amorphous In-Ga-Zn-O (In:Ga:Zn = 1:3:6), In atom (bonded to 4 O and 1 H; to 5 O without the defect; 1.92 Å from the defect) at an O vacancy holding one H (charge +1; as H on metal; the missing O was bonded to 1 In and 2 Zn; nearest metals Zn at 1.9 Å, In at 2.1 Å, Zn at 2.4 Å, Zn at 3.0 Å and Zn at 3.0 Å) / DFT (r2SCAN) (remark: not checked against measurements; a learned potential made the glass; without the cell's charged background, about 0.2 eV higher per unit of positive charge; with the core hole its sign may differ) / In 1s binding energy shift in the initial-state approximation, relative to the In mean in the pristine film: 0.67 eV / initial-state contribution to the In 1s binding energy shift, referenced to the same atom with no defect present: 0.55 eV
low-density amorphous structure of InGaZnO$_{4}$ at 4.75 grams per cubic centimetre, O atom (bonded to 1 In, 1 Ga and 2 Zn; to 1 In, 1 Ga and 1 Zn without the defect; 2.97 Å from the defect) at interstitial H (charge +1; as a hydroxyl; nearest metals Ga at 2.4 Å, In at 2.6 Å, Zn at 2.8 Å, Ga at 3.2 Å and Zn at 3.3 Å) / HSE06 on r2SCAN geometries (remark: such values missed their lab check; a learned potential made the glass) / ¹⁷O quadrupole coupling constant (C_Q): 2.68 MHz
amorphous indium gallium oxide with an atomic In:Ga ratio of 3:1, Ga atom (bonded to 4 O; 3.66 Å from the defect) at interstitial H (charge -1; as a hydroxyl; nearest metals In at 2.6 Å, In at 2.6 Å, In at 3.2 Å, Ga at 3.2 Å and In at 3.3 Å) / LAK on r2SCAN geometries (remark: such values missed their lab check; a learned potential made the glass; it may ionize in a larger cell; metals trap two of the electrons, and in HSE06 such forms are almost never as stable as charge +1) / C_Q (e²qQ/h) of ⁷¹Ga: -14.5 MHz
monoclinic ordered Ga$_{0.125}$Al$_{0.875}$N (Cm), substitutional tin on the aluminum site (Sn$_{Al}$), chemically ordered alloy, 4b site, 4 N neighbors, mean bond length 1.89 Å / DD-RSH-CAM (remark: this method missed its lab check) / maximum stable charge state: 1 e / q$_{min}$ (lowest stable charge state): -1 e
gas-phase reaction GeH2(thf) → GeH2 + THF, thf: tetrahydrofuran / CCSD(T)//PBE0-D3(BJ) (remark: not checked against measurements) / bond-breaking enthalpy at 298 K: 74.9 kJ mol⁻¹
isolated system of one neutral aluminum atom and one neutral phosphorus atom, lowest state found, E(AB) − E(A) − E(B) / scalar-relativistic r2SCAN (remark: not checked against measurements) / E$_{int}$ at R = 1.5 Å: 5.485 eV / E$_{int}$ at R = 1.6 Å: 2.539 eV / E$_{int}$ at R = 1.8 Å: -0.580 eV / E$_{int}$ at R = 2 Å: -2.081 eV
isolated system of one neutral yttrium atom and one neutral gold atom, lowest electronic state found, unrestricted calculation / scalar-relativistic CCSD(T) (remark: unlike r2SCAN's) / net number of unpaired spins at a separation of 0.4 Å: 0.00
zircon-type ZrSiO$_{4}$, hydrogen at an interstitial site (H$_{i}$), minimum-energy configuration at every charge state / hybrid DFT (HSE06) (remark: not checked against measurements) / relaxation volume of the defect with charge -1, electron chemical potential at the VBM: 2.9 Å3 / relaxation volume at charge -1, Fermi level at the bottom of the conduction band: -1.6 Å3 / sensitivity of the defect formation energy to biaxial tensile strain in the (001) plane, charge state -1, electron chemical potential at the VBM: 20 meV/% / strain derivative of the defect formation energy for uniaxial stress along [100] (tensile strain positive), charge state -1, E$_{F}$ at the VBM, minimum over defect orientations: -12 meV/% / strain coefficient of the formation energy (tension positive) for uniaxial loading along [100] with free lateral relaxation, most positive over orientations, charge -1, Fermi level at E$_{V}$: 31 meV/%
coherently strained Mg film on bare ZrN(100) / DFT (PBEsol) (remark: the same calculation in r2SCAN+rVV10 missed its lab check on wetting) / differential formation energy per atom of monolayer 1, unstrained bulk metal reference (wetting if negative): -0.11 eV / incremental formation energy per atom of layer 2 vs. unstrained bulk metal: 0.03 eV / incremental formation energy per atom of layer 3 vs. unstrained bulk metal: 0.03 eV / areal energy cost of depositing the first monolayer from the bulk metal (negative if favorable): -0.17 J/m² / binding energy per atom of the first monolayer relative to free atoms (positive = bound): 1.82 eV
isolated system of one neutral carbon atom and one neutral bromine atom, collision treated classically, repulsive wall only, lowest state found, as a function of relative translational energy / scalar-relativistic Hartree-Fock (remark: not checked against measurements) / momentum-transfer cross section at 100 eV: 2.51 Å² / momentum-transfer cross section at 300 eV: 1.38 Å² / momentum-transfer cross section at 1000 eV: 0.614 Å² / momentum-transfer cross section at 3000 eV: 0.259 Å²
a Ga vacancy with added 2 H near the interface of amorphous Al2O3 on amorphous InGa3Zn2O8, 2.2 Å into the amorphous InGa3Zn2O8 from interface 1 / DFT (r2SCAN) (remark: one site in one model; the glass itself may hold the carrier; includes a wider rearrangement of the stack; the same calculation in HSE06 missed its lab check) / (+2/+1) charge transition level above the VBM of amorphous InGa$_{3}$Zn$_{2}$O$_{8}$: 0.35 eV / (+1/-1) charge transition level above the VBM of amorphous InGa$_{3}$Zn$_{2}$O$_{8}$: 0.35 eV
the aqueous cleavage of the In-P bond of In(OH)2(H2O)-PH2 (a cluster model of InP) by water, 3 further explicit waters, in pure water, hydrolysis / PBE0-D3(BJ)/SMD//B3LYP-D4 (remark: this method missed its lab check; includes the metal's uptake of water; the metal may hold too few waters) / G(reactant complex) − G(separated reactants) at 25 °C: -6.9 kJ mol⁻¹ / G$_{rel}$ of the first TS (H transfer) at 25 °C, referenced to the free reactants: 67.5 kJ mol⁻¹ / G$_{INT}$ − ΣG(isolated reactants) at 25 °C for the intact-bond intermediate with nothing new on the metal apart from water: 33.9 kJ mol⁻¹ / relative free energy of the product complex (PC) at 25 °C, with the sum of the isolated reactants set to zero: 32.0 kJ mol⁻¹
metal-insulator-metal stack of monoclinic (001) HfO$_{2}$ with (111) TiN electrodes, mean line of the regular O atoms 3 to 5.5 Å from the metal in the monoclinic HfO2(001) in a stack / PBEsol ΔSCF on r2SCAN geometries (remark: one small model of the interface; the oxide's binding energies are probably too high) / Fermi-level-referenced O 1s binding energy (calibrated with one measured line): 531.56 eV
InP (F-43m) at a substitutional Se doping level of 3.1×10²⁰ cm⁻³ (P-site dopant fraction x = 1.56%), neutral dopants in a periodic supercell, lattice constants fixed at the undoped r2SCAN+rVV10 values, without SOC / DFT (r2SCAN) (remark: the same calculation in HSE06 missed its lab check; the sampled k-points may miss some valleys) / absorption-edge blueshift for the pristine host with as many added electrons and a uniform compensating background: 0.887 eV / conductivity effective mass of the undoped host with an equal electron concentration in jellium: 0.258 m₀ / bare plasma energy of the jellium-doped host at the same electron density: 1.28 eV
C$_{2}$H$_{2}$ on Si-terminated Mo$_{3}$Si(110) / detailed balance with unit sticking on rev-vdW-DF2 (remark: this method missed its lab check on binding energies) / lg(k$_{des}$/s⁻¹) at T = 200 °C: -6.9 / lg(k$_{des}$/s⁻¹) at T = 300 °C: -2.8 / lg(k$_{des}$/s⁻¹) at T = 400 °C: 0.1
gaseous WF3Cl2, name: dichlorotrifluorotungsten / binary-encounter-Bethe (BEB) theory on Hartree-Fock orbitals with an ωB97M-V threshold (remark: not checked against measurements; Hartree-Fock's electronic state may differ from DFT's) / total ionization cross section at an incident electron energy of 70 eV: 11.4 Å² / total ionization cross section at an incident electron energy of 100 eV: 11.7 Å² / total ionization cross section at an incident electron energy of 200 eV: 10.0 Å² / total ionization cross section at an incident electron energy of 500 eV: 6.30 Å² / total ionization cross section at an incident electron energy of 1000 eV: 3.93 Å²